Task: estimate the r2SCAN+rVV10 result for Al-doped monoclinic Hf$_{0.25}$Zr$_{0.75}$O$_{2}$ (P21/c) with Al on 6.25% of cation sites and charge-compensating vacancies on 1.56% of O sites (zero pressure, one Zr$_{23}$Hf$_{7}$Al$_{2}$O$_{63}$ SQS).
Answer: CN_eff(O) 3.3 and average bond length of O 2.115 Å

Task: estimate the r2SCAN+rVV10 result for Ge/Ce-codoped ZrO$_{2}$ in the antipolar Pbca phase, 3.12 cation% Ge and 3.12 cation% Ce (zero pressure, one Zr$_{30}$GeCeO$_{64}$ SQS).
Answer: CN_eff(O) 3.4 and average bond length of O 2.141 Å

Task: estimate the r2SCAN+rVV10 result for Pca2₁ HfO$_{2}$ with Sc on 9.38% and V on 9.38% of the cation sites (zero pressure, one Hf$_{26}$Sc$_{3}$V$_{3}$O$_{64}$ SQS).
Answer: CN_eff(O) 3.1 and average bond length of O 2.076 Å

Q: What does r2SCAN+rVV10 give for polar orthorhombic Hf$_{0.5}$Zr$_{0.5}$O$_{2}$ (space group 29) with cation-site Ca at 6.25% and compensating O vacancies on 3.12% of the O sublattice (in-plane cell vectors of the polar phase's (001) plane scaled by -2% biaxial strain, own orientation of lowest energy, one special quasi-random Hf$_{15}$Zr$_{15}$Ca$_{2}$O$_{62}$ cell)?
A: The CN_eff(O) is 3.3 and the average bond length of O is 2.132 Å.

Task: estimate the r2SCAN+rVV10 result for Pca2₁ ZrO$_{2}$ with La on 6.25% and Ta on 6.25% of the cation sites (in-plane cell vectors of the polar phase's (001) plane scaled by 0% biaxial strain, own orientation of lowest energy, one special quasi-random Zr$_{28}$La$_{2}$Ta$_{2}$O$_{64}$ cell).
Answer: CN_eff(O) 3.3 and average bond length of O 2.144 Å